DFT results

Task: estimate the HSE06 result for the point defect Ar_i in C in Fd-3m, No. 227 (neutral) (remark: from a small supercell, whose images affect the defect strongly).
Answer: on-site IFC of Ar (softest axis) 20.5 eV/Å², intermediate principal on-site spring constant k_mid of argon 61.5 eV/Å² and largest eigenvalue of the on-site force-constant matrix of Ar 86.4 eV/Å²